Calculated properties

Ga<sub>6</sub>LaPt<sub>4</sub> [#187], palladium atom occupying a platinum lattice site (8-fold site), substitution level 1/12 / MACE-MPA-0 (machine-learned potential) / substitution energy: 0.3 eV
8H-carborundum, bromine atom occupying a carbon lattice site (site 3 of 4), with 12.5% bromine / hybrid DFT (HSE06) / theoretical gap between filled and empty levels: 0.000 eV
AuZn [#198] / r2SCAN+SOC (remark: doubtful) / density of states within about 0.2 eV of the Fermi level: 0.246 states/eV per atom
GaPdY<sub>2</sub> [#225], lanthanum atom occupying an yttrium lattice site, substitution level 1/16 / r2SCAN+SOC / substitution energy: 0.4 eV
S<sub>6</sub>SeSn<sub>4</sub>Te [#8] / DFT (r2SCAN) / lattice constant a: 12.90 Å / lattice constant b: 7.684 Å / lattice constant c: 7.467 Å
Al<sub>3</sub>Zn (010) surface [#12], 7.0 Å thin film / PET-OMat-S (machine-learned potential) / surface energy: 0.9 J/m2
Br<sub>4</sub>Cd<sub>2</sub>Cl<sub>4</sub>K<sub>3</sub>Rb [#38] / MS1 / electron effective mass: 0.50 m_e
Cu<sub>3</sub>Li [#221] / DFT (PBEsol) / volume: 11 Å³/atom
trigonal RbKCd2As2 (11-20) surface [No. 164], d_slab = 9.0 Å / r2SCAN+SOC (remark: doubtful: it includes the strain energy of another functional's geometry) / surface energy: 0.5 J/m2
Fe<sub>2</sub>NiPt (11-20) surface [#166], 6.5 Å thin film / HSE12s (remark: doubtful: it includes the strain energy of another functional's geometry) / surface energy: 1.3 J/m2
InS (indium(II) sulfide) [#58], gallium atom occupying an indium lattice site, substitution level 1/16 / hybrid DFT (HSE06) / theoretical widest gap near the Fermi level: 2.301 eV / theoretical gap between filled and empty levels: 2.301 eV [expt.: undoped InS (orthorhombic, Pnnm): band gap = 1.9 eV]
Au2Cu [P-62m], (10-10) surface, 19.5 Å film / vdW-DF-C09 / theoretical band gap: 0.0 eV